Simulation summary

With r²SCAN, we obtain for PtCuGa [Imm2] an average volume per atom of 13.7 Å³/atom.